BiSbSeTe₂ (space group #8) | HSE06 | computed largest spacing between adjacent energy levels near the Fermi level: 0.421 eV | computed E_gap (HOMO-LUMO): 0.421 eV